Calculated properties

formula & case & functional & remark & result \\
\hline
O vacancy near the Si(001)/SiO$_2$ boundary (model no. 3) & 0.1 Å into the amorphous SiO2 from interface 1, total charge 0, reaction: Si-Si + NH3 → Si-NH2 + H-Si & HSE06 & one path at one site in one model; the bonds that change differ from those named; may include a change elsewhere in the stack; not checked against measurements & initial-state energy on the reaction path, measured from the bare neutral site and isolated NH$_3$ 0.49 eV; E$_{TS}$ relative to neutral site + NH$_3$(g) 2.17 eV; relative energy of the final state (zero: separated neutral site and NH$_3$ gas molecule) 0.15 eV \\
regular Si-N bond near the interface of nitrided SiO$_2$ on the polar faces of 4H-SiC & 0.3 Å into the amorphous SiO2 from interface 1, the Si face, (0001), of 4H-SiC against nitrided SiO2, total charge 0, reaction: Si-N + NH3 → Si-NH2 + H-N & HSE06 & one path at one site in one model; not checked against measurements & initial-state energy on the reaction path, measured from the bare neutral site and isolated NH$_3$ 0.24 eV; relative energy of the final state (zero: separated neutral site and NH$_3$ gas molecule) 2.51 eV \\